trigonal MoNiP8 (P-31c), r2SCAN structure; LAK + Boltzmann transport with a constant relaxation time (remark: the same calculation in r2SCAN missed its lab check on Hall coefficients for a constant mean free path; the mean Hall coefficient's sign depends on the scattering that is assumed); ordinary weak-field Hall coefficient at 295 K (negative if electron-like) (field along a) -40.9 ×10⁻¹⁰ m³/C; ordinary weak-field Hall coefficient at 295 K (negative if electron-like) (field along c) -17.3 ×10⁻¹⁰ m³/C; ordinary weak-field Hall coefficient at 295 K (negative if electron-like) (averaged over directions) -33.0 ×10⁻¹⁰ m³/C
orthorhombic ScPtSi (Pnma), r2SCAN structure, axes b < a < c; PBEsol + Boltzmann transport with a constant relaxation time (remark: the same calculation in r2SCAN missed its lab check on Hall coefficients for a constant mean free path; so anisotropic that a polycrystal's value can lie far from the mean); ordinary weak-field Hall coefficient at 295 K (negative if electron-like) (field along a) 5.44 ×10⁻¹⁰ m³/C; ordinary weak-field Hall coefficient at 295 K (negative if electron-like) (field along b) 0.847 ×10⁻¹⁰ m³/C; ordinary weak-field Hall coefficient at 295 K (negative if electron-like) (field along c) 2.36 ×10⁻¹⁰ m³/C; ordinary weak-field Hall coefficient at 295 K (negative if electron-like) (averaged over directions) 2.88 ×10⁻¹⁰ m³/C
dissociative ionization of gaseous SbOBr2 into SbOBr + Br⁺ + 2 e⁻ by electron impact; PBE0-D3(BJ)//ωB97X-D3(BJ) (remark: not checked against measurements); thermochemical threshold energy at 0 K 13.15 eV
substrate-free Hf0.5Zr0.5O2 film 6 cation layers thick, cut parallel to the (001) plane of the tetragonal P42/nmc crystal, indexed on a 3.6 × 3.6 × 5.2 Å cell, Hf and Zr in alternate planes, with 2 × (O replaced by 2 F) on each face per 26 Å² cell; r2SCAN+rVV10 (remark: not checked against measurements; the film left that phase as it relaxed, and what it became depends on the search); excess energy per surface area (mean of both faces, relative to the crystal and free HF and H2O at 0 K) -1.293 J/m²; energy relative to the bulk monoclinic (P21/c) phase and free HF and H2O at 0 K -250.2 meV per cation; energy change from the bare film (per O replaced by 2 F, taking up HF and giving off H2O, negative if favorable) -2.396 eV; magnitude of the difference between its faces' vacuum levels 0.01 eV
aqueous [V(OH)2(H2O)4]⁺, octahedral, triplet; ωB97M-V/SMD//B3LYP-D4 with no outer waters; intrinsic atomic orbital charge on V 1.43 e; mean intrinsic atomic orbital charge per hydroxide ligand -0.52 e; mean intrinsic atomic orbital charge per water ligand 0.15 e; intrinsic atomic orbital charge on the most positive H 0.439 e; spin population on V 2.00
reaction cyclo[C(CH(CH3)2)CHCHC(CH3)(O)CHCH]* → cymene* + O* on Ru(10-11), cymene: p-cymene; r2SCAN+rVV10//rev-vdW-DF2 (remark: not checked against measurements); reaction energy (each species adsorbed separately) -1.24 eV
initially bare Si(100), with buckled dimers (p(2×2)), after adsorbing 1.7 HCl per nm², 1.18 nm² cell; r2SCAN+rVV10; mean Bader charge before the modification (surface Si bonded to 1 Cl of the added atoms) -0.02 e; mean Bader charge after the modification (surface Si bonded to 1 Cl of the added atoms) 0.67 e; mean length of the intact back bonds to Si before the modification (surface Si bonded to 1 Cl of the added atoms) 2.352 Å; mean length of the intact back bonds to Si after the modification (surface Si bonded to 1 Cl of the added atoms) 2.375 Å
bare, unpassivated amorphous InGaZnO4, Si atom (in Cl5Si2; bonded to 2 Cl and Si, and to O of the surface) of reacted Si2Cl6 (split into Cl5Si2 (on O and Zn) and Cl (on Ga)), coverage 0.86 per nm²; HSE06 ΔSCF on r2SCAN+rVV10 geometries (remark: its lab check passed, but had no case like this; one small patch, and a learned potential made the glass; other products may be lower); core-level Si 2p3/2 binding energy (from the vacuum level of the adsorbate-free surface, calibrated to one measured line) 108.41 eV
Mg-Hf co-doped wurtzite AlN with 25% Mg and 25% Hf on the cation sites, stress-free, one quasi-random Al24Mg12Hf12N48 cell, lowest unconstrained path found for polarization reversal in 48 formula units; HSE06 on r2SCAN+rVV10 geometries (remark: not checked against measurements); switching barrier 28.7 meV per formula unit
4H-SiC(0001) with 1 ML of H (one atop each surface Si), reaction Si-H* + MoO2Cl2 → Si-Cl* + MoHO2Cl, 0.98 nm² cell; r2SCAN+rVV10 (remark: this method missed its lab check on barriers; on the hexagonally stacked one of this polytype's two terraces); activation barrier (from the adsorbed state) 1.61 eV; transition-state energy (relative to the separated reactants) 1.32 eV
cleavage of the WF5–Cl bond in gas-phase WF5Cl; B2GP-PLYP-D3(BJ)//ωB97X-D3(BJ) (remark: not checked against measurements); bond dissociation energy at 0 K 3.32 eV
SiFI3(a) → SiFI2(a) + I(a) on the Si-terminated (111) face of CoSi2; rev-vdW-DF2; Si-I distance in the transition state (breaking bond) 2.94 Å; magnitude of the transition state's imaginary frequency (rigid slab) 32 cm-1; net Bader charge on the adsorbate in the transition state -0.35 e; zero-point correction to the forward barrier -0.03 eV